Within DFT (r2SCAN), BaCe2ZnS5 in I4/mcm (remark: the magnetic order is undecided) is found to have a magnetic moment per atom of 0.22 μB/atom.
NaIn in Fd-3m was studied in DFT (r2SCAN), where its bulk elastic modulus equals 28 GPa.